Crystal; Symmetry; Theory; Density of electronic states at εF [per eV per atom]
Sr2NiCuGa2; Ibam, no. 72; r2SCAN; 0.71
Sc4ZnGaAl2; R-3m, no. 166; r2SCAN; 0.42
Ca3Ni7Pd2; R-3m, no. 166; r2SCAN; 0.60
Zr2ZnGe; P2_1/m, no. 11; r2SCAN; 0.57
Mg4Ag3Bi; R-3m, no. 166; r2SCAN; 0.28
Y4ZnAl3; P4/mmm, no. 123; r2SCAN; 0.42
Sr2Pt4SnBi3; P-4m2, no. 115; r2SCAN+rVV10; 0.55
HfAgIn2; P4/mmm, no. 123; r2SCAN; 0.32
Ca6Ga2Sb; Immm; r2SCAN; 0.46
LaSc2Mg; P4mm, no. 99; r2SCAN; 0.85
CaPtZnSi2; I-4m2, no. 119; r2SCAN; 0.28
Ti6PtSb2; P-62m; r2SCAN; 0.77
ZrMo2; P63/mmc; r2SCAN; 0.53
Sr2PdScO6; P2_1/c, no. 14; r2SCAN; 0.44
Ba2SrBiO6; P-31c; r2SCAN; 0.67
LaY2Sb2; P4/mbm; r2SCAN+rVV10; 0.38
In3Se; Imma, no. 74; r2SCAN+rVV10; 0.39
Ca5AuPb4; P4/mmm; r2SCAN; 0.37
SrMg3Ga2; C2/m; r2SCAN; 0.34
Hf2Ga2Al; Fdd2, no. 43; r2SCAN; 0.48
PdAu4Sn; C2/m, no. 12; r2SCAN; 0.32
ordered Sr4As0.5P2.5; I-4, no. 82; r2SCAN+rVV10; 0.91
BaCaZn2Si2; P-3m1; r2SCAN; 0.19
Mg5RhIn2; I4/mmm, no. 139; r2SCAN; 0.32
RhGa6; C2/c, no. 15; r2SCAN; 0.32
Ca4IrAu; C2/c; r2SCAN; 0.49
Sc4W2Sn3C3; C2/c, no. 15; r2SCAN; 0.24
MgIr2Ge; Fm-3m, no. 225; r2SCAN; 0.26
Ti4SnSbN2; P-6m2, no. 187; r2SCAN; 0.63
Ba8Zn2In3; P2/m; r2SCAN; 0.67
TiFeCoNi; Pmmm, no. 47; r2SCAN; 0.52
Ca4Pd3; C2/m, no. 12; r2SCAN; 0.49